DFT results

DFT (r2SCAN) gives CdZnO2 [R-3m] a theoretical density of 7.70 g/cm3, a signed distance to the hull of all other phases (positive above) of 92 meV per atom and an E_coh of 3.41 eV/atom. r2SCAN+rVV10 predicts that trigonal AlCd2SbTe2 [P3m1] has a V/N of 32.6 A^3/atom.